[r2SCAN+SOC] As2La2Pd in P6_3/mmc, neutral native La interstitial (La_{i}), 30-atom host supercell: density of states within about 0.4 eV of the Fermi level = 0.280 states/eV per atom
[r2SCAN meta-GGA] A15 trichromium silicide, Pd incorporated on the Si sublattice (Pd_{Si}), 1/8 substitution: density of states within about 0.4 eV of the Fermi level = 0.676 states/eV per atom
[DFT (PBEsol)] AlAu10Ca2Ga in P-4m2: density of states within about 0.4 eV of the Fermi level = 0.355 states/eV per atom, energy of mixing from CaAu5Ga and CaAu5Al in the I-4m2 structure = -0.846 meV/atom
[BEEF-vdW] Pd2Ta in Immm: density of states within about 0.4 eV of the Fermi level = 0.617 states/eV per atom